Calculated properties

With HSE06 hybrid DFT, we obtain for cubic HfPt$_{3}$B (hafnium platinum boride) in #221 a V/N of 15 A^3/atom.